Within LAK on r²SCAN geometries, a Zn atom (bonded to 4 O; 3.59 Å from the defect) at an O vacancy holding two H (charge +2; as one H on metal and a hydroxyl; the missing O was bonded to 2 In and 1 Zn; nearest metals Zn at 1.9 Å, In at 2.0 Å, In at 2.0 Å, In at 3.2 Å and Zn at 3.9 Å) in amorphous indium zinc oxide with an atomic In:Zn ratio of 1:2 (remark: such values missed their lab check; a learned potential made the glass) is found to have a quadrupole coupling C_Q of ⁶⁷Zn of 37.1 MHz.
A Zn atom (bonded to 3 O; to 4 O without the defect; 2.38 Å from the defect) at an O vacancy (charge +2; the missing O was bonded to 1 Ga and 2 Zn; nearest metals Ga at 2.3 Å, Zn at 2.4 Å, Zn at 2.9 Å, Ga at 2.9 Å and Ga at 3.1 Å) in amorphous Ga-Zn oxide (Ga:Zn = 1:1) was studied in LAK on r²SCAN geometries (remark: such values missed their lab check; a learned potential made the glass), where its quadrupole coupling C_Q of ⁶⁷Zn equals 56.4 MHz.
A Zn atom (bonded to 4 O; 2.31 Å from the defect) at an O vacancy holding two H (charge +2; as one H on metal and a hydroxyl; the missing O was bonded to 1 In and 2 Zn; nearest metals Zn at 1.7 Å, In at 2.1 Å, Zn at 2.5 Å, In at 3.4 Å and In at 3.5 Å) in amorphous indium zinc oxide with an atomic In:Zn ratio of 2:1 was studied in LAK on r²SCAN geometries (remark: such values missed their lab check; a learned potential made the glass; the sign means little, as η is near 1), where its quadrupole coupling C_Q of ⁶⁷Zn equals 24.8 MHz.
A Zn atom (bonded to 4 O; 3.79 Å from the defect) at an O vacancy with one H 4.2 Å away (charge -1; as H on metal; the missing O was bonded to 2 In and 2 Ga; the metals nearest to the vacant site are In at 1.6 Å, Zn at 1.8 Å, Ga at 1.9 Å, Ga at 3.1 Å and Ga at 3.6 Å) in amorphous In-Ga-Zn oxide (In:Ga:Zn = 2:3:1) was studied in r2SCAN meta-GGA (remark: such values missed their lab check; a learned potential made the glass; it may ionize in a larger cell; metals trap two of the electrons, and in HSE06 such forms are almost never as stable as charge +1; the sign means little, as η is near 1), where its quadrupole coupling C_Q of ⁶⁷Zn equals -13.2 MHz and its field-gradient asymmetry η equals 0.92.
Within LAK on r²SCAN geometries, a Zn atom (bonded to 4 O; 2.48 Å from the defect) at interstitial H (charge -1; as H on metal; nearest metals Zn at 1.7 Å, Ga at 1.7 Å, Zn at 2.5 Å, Zn at 2.9 Å and Zn at 3.1 Å) in amorphous oxide with a metal composition of In:Ga:Zn = 1:3:6 (remark: such values missed their lab check; a learned potential made the glass; usually not the lowest form at this charge) is found to have a quadrupole coupling C_Q of ⁶⁷Zn of 20.0 MHz.
Within r2SCAN meta-GGA, a Zn atom (bonded to 4 O; 3.12 Å from the defect) at interstitial H (charge +1; as a hydroxyl; nearest metals In at 2.6 Å, In at 2.7 Å, In at 2.8 Å, In at 2.9 Å and Ga at 3.1 Å) in amorphous oxide with a metal composition of In:Ga:Zn = 4:2:3 (remark: such values missed their lab check; a learned potential made the glass) is found to have a quadrupole coupling C_Q of ⁶⁷Zn of 27.5 MHz and a field-gradient asymmetry η of 0.41.
A Zn atom (bonded to 4 O; 3.75 Å from the defect) at interstitial H (charge +1; as a hydroxyl; nearest metals Ga at 2.4 Å, Ga at 2.6 Å, Ga at 2.8 Å, In at 3.1 Å and Zn at 3.1 Å) in amorphous oxide with a metal composition of In:Ga:Zn = 2:1:1 was studied in r2SCAN meta-GGA (remark: such values missed their lab check; a learned potential made the glass), where its quadrupole coupling C_Q of ⁶⁷Zn equals 29.3 MHz and its field-gradient asymmetry η equals 0.16.
Within HSE06 on r²SCAN geometries, a Zn atom (bonded to 5 O; 3.44 Å from the defect) at an O vacancy with one H 3.8 Å away (charge -1; as H on metal; the missing O was bonded to 1 In, 1 Ga and 2 Zn; the metals nearest to the vacant site are Zn at 1.6 Å, In at 1.6 Å, Zn at 2.1 Å, Zn at 2.4 Å and Ga at 2.9 Å) in amorphous In-Ga-Zn oxide (In:Ga:Zn = 1:1:4) (remark: such values missed their lab check; a learned potential made the glass; it may ionize in a larger cell; metals trap two of the electrons, and in HSE06 such forms are almost never as stable as charge +1; the sign means little, as η is near 1) is found to have a quadrupole coupling C_Q of ⁶⁷Zn of 22.5 MHz.
A Zn atom (bonded to 4 O; 3.37 Å from the defect) at interstitial H (charge -1; as H on metal; nearest metals Zn at 1.7 Å, In at 1.8 Å, Zn at 2.7 Å, Zn at 2.8 Å and Zn at 3.0 Å) in amorphous oxide with a metal composition of In:Ga:Zn = 2:1:3 was studied in r2SCAN meta-GGA (remark: such values missed their lab check; a learned potential made the glass; usually not the lowest form at this charge; includes a lasting rearrangement of the glass; the sign means little, as η is near 1), where its quadrupole coupling C_Q of ⁶⁷Zn equals -24.3 MHz and its field-gradient asymmetry η equals 0.92.
A Zn atom (with a share of the trapped electrons; neighbours O at 1.93 and 1.97 Å; nearest metal Zn at 2.37 Å; 1.53 Å from the defect) at an O vacancy with one H 3.2 Å away (charge -1; as H on metal; the missing O was bonded to 4 Zn; the metals nearest to the vacant site are Zn at 1.5 Å, Zn at 1.6 Å, Zn at 2.0 Å, Zn at 2.7 Å and Zn at 3.2 Å) in amorphous indium zinc oxide with an atomic In:Zn ratio of 1:3 was studied in r2SCAN meta-GGA (remark: such values missed their lab check; a learned potential made the glass; it may ionize in a larger cell; metals trap two of the electrons, and in HSE06 such forms are almost never as stable as charge +1), where its quadrupole coupling C_Q of ⁶⁷Zn equals 44.5 MHz and its field-gradient asymmetry η equals 0.20.
A Zn atom (bonded to 4 O; 3.99 Å from the defect) at an O vacancy (charge 0; the missing O was bonded to 3 In and 1 Zn; nearest metals In at 2.0 Å, In at 2.2 Å, In at 2.5 Å, Zn at 3.3 Å and In at 3.5 Å) in amorphous In-Zn oxide (In:Zn = 5:1) was studied in r2SCAN meta-GGA (remark: such values missed their lab check; a learned potential made the glass; it may ionize in a larger cell), where its quadrupole coupling C_Q of ⁶⁷Zn equals 24.6 MHz and its field-gradient asymmetry η equals 0.72.
Within r2SCAN meta-GGA, a Zn atom (bonded to 4 O; 3.92 Å from the defect) (the higher in coupling of 2 such) at an O vacancy holding one H (charge +1; as H on metal; the missing O was bonded to 1 Ga and 3 Zn; nearest metals Zn at 1.9 Å, Zn at 1.9 Å, Ga at 2.4 Å, Zn at 3.0 Å and Ga at 3.4 Å) in amorphous oxide with a metal composition of In:Ga:Zn = 1:3:2 (remark: such values missed their lab check; a learned potential made the glass) is found to have a quadrupole coupling C_Q of ⁶⁷Zn of -12.6 MHz and a field-gradient asymmetry η of 0.59.